rock-salt CsF (space group Fm-3m) / PBE / polycrystalline longitudinal elastic wave velocity vl 2.749 km s⁻¹ / polycrystalline transverse sound velocity 1.466 km s⁻¹ / θD from elastic constants 159.6 K [experimental value: Debye temperature = 245 K]